Formula; Space group; Theory; Result
YNiGa; No. 189; DFT-r2SCAN; "ε2^inter(0.5 eV) 50; ε2^inter(0.75 eV) 34; ε2^inter(1 eV) 30; ε2^inter(1.25 eV) 25; ε2^inter(1.5 eV) 15; ε2^inter(2 eV) 21"
Mg4CuGa; No. 15; DFT-r2SCAN; "ε2^inter(0.5 eV) 131; ε2^inter(0.75 eV) 77; ε2^inter(1 eV) 60; ε2^inter(1.25 eV) 47; ε2^inter(1.5 eV) 35; ε2^inter(2 eV) 22"
La3P2Se; No. 71; r2SCAN+rVV10; "ε2^inter(0.5 eV) 0.68; ε2^inter(0.75 eV) 0.31; ε2^inter(1 eV) 0.18; ε2^inter(1.25 eV) 0.15; ε2^inter(1.5 eV) 0.10; ε2^inter(2 eV) 3.4"
Sc3SnC; Pm-3m; DFT-r2SCAN; "ε2^inter(3 eV) 14; ε2^inter(5 eV) 8.0"
Y5PSe5; No. 12; r2SCAN+rVV10; "ε2^inter(0.5 eV) 1.1; ε2^inter(0.75 eV) 1.2; ε2^inter(1 eV) 6.8; ε2^inter(1.25 eV) 5.1; ε2^inter(1.5 eV) 2.4; ε2^inter(2 eV) 0.91"
La6RuRhPt2; No. 146; DFT-r2SCAN; "ε2^inter(3 eV) 13; ε2^inter(5 eV) 7.5"
U2SbN2; No. 139; DFT-r2SCAN; "ε2^inter(3 eV) 12; ε2^inter(5 eV) 6.8"
Ca2Rh2In; No. 71; DFT-r2SCAN; "ε2^inter(0.5 eV) 35; ε2^inter(0.75 eV) 31; ε2^inter(1 eV) 22; ε2^inter(1.25 eV) 25; ε2^inter(1.5 eV) 19; ε2^inter(2 eV) 13"
CuAgAu2; Pmm2; DFT-r2SCAN; "ε2^inter(3 eV) 6.9; ε2^inter(5 eV) 4.3"
HgNi2S3; No. 164; DFT-r2SCAN; "ε2^inter(3 eV) 10; ε2^inter(5 eV) 6.9"
ZrTiSbAs; No. 164; DFT-r2SCAN; "ε2^inter(0.5 eV) 52; ε2^inter(0.75 eV) 40; ε2^inter(1 eV) 34; ε2^inter(1.25 eV) 25; ε2^inter(1.5 eV) 21; ε2^inter(2 eV) 18"
CuGaAl; No. 131; DFT-r2SCAN; "ε2^inter(0.5 eV) 56; ε2^inter(0.75 eV) 24; ε2^inter(1 eV) 11; ε2^inter(1.25 eV) 8.9; ε2^inter(1.5 eV) 9.5; ε2^inter(2 eV) 20"